## B19 TiAu [Pmma]
r2SCAN results
longest distance from Au to its first shell of neighbours: 2.961 Å

## Au1 Pd4 Sn1 [No. 12], uniaxial strain ε = +1.5% along [001]
r2SCAN results
longest distance from Au to its first shell of neighbours: 2.950 Å
mean transverse strain: -0.564 %

## Au2 F8 Mg1 [No. 12], biaxially strained by -4.5% in the (001) plane
r²SCAN+D3(BJ) results
longest distance from Au to its first shell of neighbours: 1.932 Å
strain normal to the (001) plane: 2.795 %

## Au1 Ga1 Te2 [No. 1], biaxially strained by -1% in the (001) plane
r²SCAN+D3(BJ) results
longest distance from Au to its first shell of neighbours: 3.601 Å

## Au1 F6 N1 O2 [No. 10], at 1.5 GPa
r²SCAN+D3(BJ) results
longest distance from Au to its first shell of neighbours: 1.907 Å
change in volume: -6.053 %

## Rb4AuI3 [Cmmm], at 6 GPa
r2SCAN results
longest distance from Au to its first shell of neighbours: 3.265 Å
change in volume: -25.02 %

## Au1 Cl2 Cs4 H1 [No. 10], uniaxial strain ε = +1% along [010]
HSE06 results
longest distance from Au to its first shell of neighbours: 3.598 Å
mean transverse strain: -0.313 %